NbSSe (R3m) | PBE | mean density of states in a window of roughly ±0.2 eV centred on E_F: 0.887 states/eV per atom | average Fermi velocity: 2.310 10⁵ m/s